With r2SCAN, we obtain for K2NaPuF8 (space group #139) a valence band effective density of states N_v at 300 K of 1.7e+21 cm^-3, an energy separation to the next valence band of the same spin of 0.00 eV and an energy offset to the valence-band maximum of the other spin channel of 0.62 eV.